Ag1 Cd1 O4 P1 in Cmcm was studied in r2SCAN meta-GGA (remark: doubtful: it includes the strain energy of another functional's geometry), where its E_form equals -1.76 eV atom⁻¹.

Within GGA-PBE, Hf1 Si4 Ti1 in C2/m is found to have an E_form of -0.55 eV atom⁻¹.